Compound  Symmetry  Theory  Tuned short-range Hartree–Fock exchange fraction [%]  Position variance ⟨r²⟩ − ⟨r⟩² of the tuning Wannier function [Å²]
defect chalcopyrite cadmium gallium telluride  I$\bar{4}$  an optimally tuned hybrid (PBE-based)  29.6  3.69